W on the Sc sublattice at the Σ5 (210)[001] symmetric tilt GB of Cu3Au-type Al3Sc, solute at the Sc site with the most free volume, 1 atom per 1.12 nm² / r2SCAN meta-GGA (remark: not checked against measurements) / segregation energy E_seg (zero: solute substituting in bulk Al3Sc, negative: bound): 0.30 eV
a-InGaZnO (In:Ga:Zn = 3:1:2), In atom (neighbours O at 2.09, 2.11, 2.12, 2.15 and 2.20 Å; nearest metal Zn at 3.01 Å; 2.45 Å from the defect) at an O vacancy (charge +2; the missing O was bonded to 2 In and 1 Ga; nearest metals In at 2.2 Å, In at 2.5 Å, Ga at 3.0 Å, Ga at 3.1 Å and In at 3.3 Å) / LAK ΔSCF on r2SCAN geometries (remark: not checked against measurements; a learned potential made the glass; includes a lasting rearrangement of the glass; without the cell's charged background, about 0.2 eV higher per unit of positive charge) / In 3d chemical shift in binding energy, referenced to the average of all In sites in the defect-free film: 0.48 eV
gaseous In(OiPr)2, name: diisopropoxoindium / binary-encounter-Bethe (BEB) theory on Hartree-Fock orbitals with an ωB97M-V threshold (remark: not checked against measurements) / total electron impact ionisation cross-section at 8 eV: 0.0200 Å² / total electron impact ionisation cross-section at 10 eV: 0.256 Å² / total electron impact ionisation cross-section at 12 eV: 0.688 Å² / total electron impact ionisation cross-section at 15 eV: 2.26 Å² / total electron impact ionisation cross-section at 20 eV: 6.79 Å² / total electron impact ionisation cross-section at 30 eV: 13.8 Å²
gas-phase reaction Hf(CH3)2Cp2 + Si(NH2)4 → Hf(NHSi(NH2)3)(CH3)2Cp + CpH, second reactant: a molecular model of an amino group; surface modeled: silicon nitride / transition-state theory with Eckart tunneling on PBE0-D3(BJ)//ωB97X-D3(BJ) (remark: not checked against measurements; another of the model's groups binds in the highest saddle, which may lie too low) / log₁₀ of the rate coefficient in cm³ molecule⁻¹ s⁻¹ at 100 °C in the high-pressure limit: -26.9 / log₁₀ of the rate coefficient in cm³ molecule⁻¹ s⁻¹ at 200 °C in the high-pressure limit: -24.8 / log₁₀ of the rate coefficient in cm³ molecule⁻¹ s⁻¹ at 300 °C in the high-pressure limit: -23.3 / log₁₀ of the rate coefficient in cm³ molecule⁻¹ s⁻¹ at 400 °C in the high-pressure limit: -22.2
regular Zn-O bond near the a-HfO2/a-InGaZn4O7 interface, 0.2 Å into the amorphous HfO2 from interface 1, total charge 0, reaction: Zn-O + H2 → Zn-H + H-O / r2SCAN + harmonic transition-state theory (remark: one path at one site in one model; an end point may not be fully relaxed; only H's modes are counted; no tunnelling; not checked against measurements) / H/D KIE for the reverse step at 125 °C: 2.3 / H/D KIE for the reverse step at 400 °C: 1.8
pristine W(110), reaction Mo(NMe2)4 → C8H23MoN4* + H* (by C-H scission; Mo(NMe2)4 = tetrakis(dimethylamido)molybdenum) at a full inhibitor layer of acetylacetone (enol) (bound by Hacac → C5H7O2* + ½ H2; 2.7 per nm²), less one molecule per cell,, 1.48 nm² periodic slab model / r2SCAN+rVV10 (remark: an unconfirmed saddle) / d(C–H) of the reacting pair at the TS: 1.53 Å / d(H–W) of the reacting pair at the TS: 1.84 Å / d(C–W) of the reacting pair at the TS: 2.53 Å
Nb(110) at a terrace loading of 0.8 F/nm², etch step *NbOF + *F → NbOF2(g) (the Nb is an adatom, and takes F from the terrace), in-plane supercell area: 1.23 nm2 / r2SCAN+rVV10 / atomic charge of the reacting F atom at the transition state from Bader analysis: -0.81 e
pristine RuAl(110), C atom (bonded to H and 2 C, and to Ru of the surface; one of 3 alike) of intact adsorbed pyridine, 1.00 nm⁻² coverage / PBEsol ΔSCF on r2SCAN+rVV10 geometries (remark: its lab check passed, but had no case like this) / carbon 1s electron binding energy below the Fermi level after calibration against a single experimental peak: 284.29 eV
OH-terminated wz-CoO(0001), 5.7 bridge-bonded OH per nm², a model for cobalt's native oxide, reaction OH* + H2 → H* + H2O, A = 1.40 nm², P = 10 Pa / transition-state theory on optB88-vdW//r2SCAN+rVV10 (remark: r2SCAN+rVV10 missed its lab check on barriers; this method nearly closes the oxide's gap; with estimated vibrations) / log k (base 10, k in s⁻¹) for the surface reaction from the adsorbed state at 250 °C: 8.2
gaseous Pd(allyl)⁻, singlet, rearranged, anion of: (allyl)palladium / ωB97X-D3(BJ) / ZPE correction: 1.847 eV
the gas-phase dissociative ionization e⁻ + InMe2(OtBu) → InMe2⁺ + OtBu + 2 e⁻ / B2GP-PLYP-D3(BJ)//ωB97X-D3(BJ) (remark: not checked against measurements) / minimum energy thermochemically required for the reaction at 0 K: 9.33 eV
the aqueous cleavage of the Ga-O bond of Ga(OH)2(H2O)-OSn(OH)3 (a cluster model of an oxide of In, Ga, Zn or Sn, such as IGZO or ITO) by HCl, 3 further explicit waters, etchant at 1 mol/L, its parts already together, a path on which the metal first binds the new group / PBE0-D3(BJ)/SMD//B3LYP-D4 (remark: this method missed its lab check; the vibrations don't confirm a saddle; includes the metal's uptake of water; the metal may hold too few waters; forms with a further bridge, which can be much lower, were left out) / free energy of the second transition state (Ga–O bond breaking) relative to the isolated reactants at 25 °C: -69.8 kJ mol⁻¹
clean copper (111) surface, ordered monolayer of the phosphonic acid C6H6F9O3P (R-PO(OH)2 → RPO3H* + ½ H2, R = 1H,1H,2H,2H-perfluorohexyl), coverage 2.6 molecules nm⁻², 1 per surface cell / rev-vdW-DF2 (remark: not checked against measurements) / reaction energy per molecule relative to the uncoated surface and gas-phase molecules (negative = favorable): -1.34 eV / monolayer formation energy per unit area from the uncoated surface and the gas (negative if favourable): -3.5 eV/nm² / surface work function prior to functionalisation: 5.08 eV
bilayer of GaSe-type In2SSe (Se-In-In-S from the bottom) on InSe sliding from AbbA BaaB to AbbA CbbC stacking, site letters run upward, cations lowercase and anions uppercase, layers constrained to equal in-plane lattice constants / r2SCAN+rVV10 (remark: not checked against measurements) / interlayer binding energy (in AbbA BaaB stacking): 14.81 meV/Å² / sliding barrier (out of AbbA BaaB stacking): 18.13 meV per unit cell / sliding barrier per area (out of AbbA BaaB stacking): 1.330 meV/Å² / sliding barrier (out of AbbA CbbC stacking): 16.19 meV per unit cell / peak interlayer shear stress (out of AbbA BaaB stacking): 274 MPa
MgO (Fm-3m), interstitial Cl / r2SCAN with HSE06 band edges (remark: a lower state may be missing; the guest may have taken a host atom's site; the host's gap may be too narrow; the carriers probably lie mostly on the host's atoms) / transition level ε(+1/-1) measured from the VBM: 4.56 eV / transition level ε(+1/-1) measured down from the CBM: 1.98 eV
3C-SiC, Sn(C) defect, charge state 0, 1×10²⁰ defects per cm³ / PBEsol (partly with r2SCAN force constants) + T-matrix and Boltzmann transport (remark: the same calculation in r2SCAN missed its lab check; may not be converged in the phonon mesh) / lattice thermal conductivity (LTC) at T = 200 K: 212 W/m·K / lattice thermal conductivity (LTC) at T = 400 K: 136 W/m·K / lattice thermal conductivity (LTC) at T = 600 K: 102 W/m·K
gas-phase dissociative ionization e⁻ + Fe(dmbd)(CO)2 → Fe(CO)2⁺ + dmbd + 2 e⁻, dmbd: 2,3-dimethylbutadiene / PBE0-D3(BJ)//ωB97X-D3(BJ) (remark: not checked against measurements; a ground state's spin is unsure) / minimum energy thermochemically required for the reaction at 0 K: 8.47 eV
aniline adsorbed on Co(0001), with a full layer of H in fcc hollows, intact molecule, surface coverage 1.19 nm^-2 / r2SCAN+rVV10 / adsorbate charge state from Bader charge analysis (net charge, electron gain negative): 0.06 e / Δφ upon adsorption: -0.03 eV / absolute Hirshfeld spin moment of the adsorbate: 0.01 μB
amorphous SiO2 on rutile SnO2(101), Sn atom (bonded to 6 O at 1.98 to 2.12 Å; 1.3 Å into the rutile SnO2 from the interface) in a stack / r2SCAN ΔSCF on HSE06 geometries (remark: atoms' shifts narrowly missed their lab check; one small model of the interface) / core-level Sn 3d binding-energy shift (relative to the mean line inside the rutile SnO2): 0.36 eV
V_O defect in the interface region of a-SiO2 on a-InGaZnO4, interface model 2, within non-crystalline InGaZnO4, 3.4 Å from interface no. 2 / HSE06 hybrid DFT (remark: one site in one model; a metastable level; the glass itself may hold the carrier; includes a wider rearrangement of the stack; a lower structure may be missing; this method missed its lab check) / trap energy ET − EV for the +2/+1 transition, with respect to the a-InGaZnO4 valence band: 2.45 eV
Cu-for-Ti substitution in amorphous Ru50Ti50, arithmetic mean over sites / RPBE on r2SCAN geometries (remark: not checked against measurements; a learned potential made the glass; only 1 site gave a value; sites were chosen for an easy hop of the host's atom) / binding energy with an adjacent titanium vacancy, positive when binding is favorable: 0.06 eV / energy barrier for hopping into an adjacent Ti vacancy: 0.82 eV
a-InGaZnO (In:Ga:Zn = 1:1:2), O atom (neighbours Zn at 1.94 Å (which has 5 O), Zn at 1.97 Å (4 O), Zn at 2.12 Å (4 O), In at 2.14 Å (4 O); 3.42 Å from the defect) at an O vacancy holding two H (charge +1; as H2; the missing O was bonded to 2 In and 2 Zn; nearest metals In at 2.1 Å, Zn at 2.3 Å, In at 2.6 Å, Zn at 3.0 Å and Ga at 3.4 Å) / LAK on r2SCAN geometries (remark: not checked against measurements; a learned potential made the glass; it may ionize in a larger cell; this form is never the stable one in HSE06) / isotropic ¹⁷O hyperfine constant a_iso: -83.0 MHz / smallest-magnitude ¹⁷O A-tensor principal component: -70.0 MHz / intermediate-magnitude principal component of the oxygen-17 hyperfine interaction: -70.0 MHz / oxygen-17 principal hyperfine parameter A of largest magnitude: -110 MHz
Be-doped GaN (P63mc, 6.25% of Ga sites substituted, 2.7×10²¹ cm⁻³), non-SOC calculation, ordered array of neutral impurities, host at its undoped r2SCAN lattice constants / LAK on r2SCAN geometries (remark: the same calculation in HSE06 missed its lab check) / rigid-band blue shift of the absorption edge of the undoped host at the same hole density: 0.480 eV / optical effective mass of the undoped host at the same hole concentration in the rigid-band approximation: 1.45 m_0 / unscreened intraband plasma energy ħω_p of the dopant-free host with the Fermi level rigidly shifted to the same hole density: 1.61 eV
scandium nickel arsenide ScNi4As2 (P42/mnm, tetragonal), DFT-r2SCAN optimised crystal structure / DFT (PBEsol) / mean Fermi velocity vF: 2.87 ×10⁵ m/s
Mo(110) at a terrace loading of 3.6 F/nm², etch step *MoO + *F → MoOF(g) (the Mo is an adatom, and takes F from the terrace), in-plane supercell area: 1.12 nm2 / RPBE//r2SCAN+rVV10 (remark: not checked against measurements) / ΔE_rxn (to adsorbed products): -0.37 eV / energy of reaction forming the adsorbed product, lowest-energy structure found: -0.81 eV
one silver atom on a suspended hexagonal BN single layer with a four-atom nanopore centred on a missing N site, its three neighbours also missing / HSE06+rVV10 on r2SCAN+rVV10 geometries (remark: the same calculation in r2SCAN+rVV10 missed its lab check) / maximum binding energy over all sites, relative to the free atom (positive = bound): 3.87 eV / energy of the transition state for crossing the sheet, with the free atom as zero: -3.82 eV / energy change from an adatom on the pristine sheet to the most stable site: -3.69 eV / transition-state energy for passing through the sheet, relative to an adatom on the pristine sheet: -3.64 eV
gaseous BMeCl, name: chloro(methyl)boron / ωB97M-V//ωB97X-D3(BJ) / cation energy change on optimisation from the neutral molecule's geometry: -1.40 eV / negative-ion energy change on relaxing from the neutral's geometry: -0.41 eV
reaction of the OH⁻ anion with InCl2(H2O)–NH2 (model compound for InN) that cleaves the In–N linkage in water, 3 additional explicit water molecules, 1 M etchant, hydrolysis / ωB97M-V/SMD//B3LYP-D4 (remark: this method missed its lab check; the metal has fewer neighbors than in many solids, so may react far more easily than its film; the metal may hold too few waters; ωB97M-V's barriers on metals are below measured ones) / ΔG‡ at 25 °C (maximum rise in G from the reactants or any prior minimum): 41.3 kJ mol⁻¹ / log10(k_Eyring/s⁻¹) per bond at 25 °C with 1 mol/L etchant: 5.6
Ga2O3 with an amorphous structure, Ga atom (bonded to 4 O; to 5 O without the defect; 3.17 Å from the defect) at an O vacancy (charge +2; the missing O was bonded to 3 Ga; nearest metals Ga at 2.1 Å, Ga at 2.4 Å, Ga at 3.0 Å, Ga at 3.2 Å and Ga at 3.5 Å) / LAK on r2SCAN geometries (remark: such values missed their lab check; a learned potential made the glass; the structure isn't a minimum in HSE06; includes a lasting rearrangement of the glass) / ⁷¹Ga quadrupole coupling C_Q (eQV_zz/h): -12.4 MHz
substrate-free TiO2 film (tetragonal rutile, P42/mnm) with (100) orientation and 6 layers of cations, pristine surfaces, ε_biaxial = -2% / one-shot HSE06 on r2SCAN+rVV10 orbitals and geometries (remark: this method missed its lab check; the k-mesh can miss a band edge) / IP (bulk VBM, average of both sides): 8.57 eV
a free-standing (-111) film of 5 cation layers cut from monoclinic (P21/c) HfO2, with 4 × (O replaced by 2 F) on each face per 44 Å² cell / r2SCAN on r2SCAN+rVV10 geometries (remark: not checked against measurements) / surface energy (mean of both faces, relative to the crystal and free HF and H2O at 0 K): -1.15 J/m2 / energy with respect to the bulk monoclinic (P21/c) phase and isolated HF and H2O molecules at 0 K: -311.4 meV per cation / formation energy of the F-substituted slab from the clean slab and HF with loss of H2O, per O replaced by 2 F (negative if favourable): -1.637 eV / magnitude of the vacuum-level step across the film: 0.00 eV
β-Si3N4 (P63/m, hexagonal), Mg(Si)–v(N) pair, charge 0, spin 1/2, on the N site with 3 Si at a mean 1.73 Å, about Cs symmetry, nucleus: Si with 3 N at 1.69 Å, 3.42 Å from the atom with the most spin / PBEsol on HSE06 geometries (remark: this charge is never the stable one; the isotropic part lacks core polarization) / isotropic hyperfine constant a(²⁹Si): -139 MHz / anisotropic HF interaction constant b for ²⁹Si (defined by A∥ = a + 2b): -17.7 MHz